low-density amorphous structure of InGaZnO<sub>4</sub> at 4.75 grams per cubic centimetre, O atom (bonded to 1 In, 1 Ga and 1 Zn at 1.87 to 2.10 Å), no defects, quench #7 / r2SCAN with semicore states (remark: such values missed their lab check; a learned potential made the glass) / ¹⁷O quadrupolar coupling constant C_Q 4.97 MHz